First-principles data

trigonal CdPbSnTe$_{3}$ [#156] | GGA-PBEsol | volume 30.2 Å³/atom